compound	symmetry	theory	strongest infrared line [cm-1]	strongest infrared line's intensity [km/mol]	total infrared intensity [km/mol]	highest polar longitudinal frequency [cm-1]
InGeF₇	P2₁	r2SCAN meta-GGA	582	451	2484	724
Ga₄GeSb₂Se	I4̄2m	r²SCAN+rVV10 and r²SCAN	227	298	1250	271
high-temperature clinoenstatite (MgSiO₃)	-	r2SCAN meta-GGA	939	516	3393	1147
GaBF4	Pnma	r2SCAN meta-GGA	997	867	2650	1153
InNbO4	C2/m	r2SCAN meta-GGA	467	2050	7570	990
CsDyMo₂O₈	P2/c	r2SCAN meta-GGA	766	2367	8362	966
SrMgP₂O₇	P2₁/c	r2SCAN meta-GGA	1104	1415	6910	1213
NaBH₄	P4₂/nmc	r2SCAN meta-GGA	2394	905	1848	2458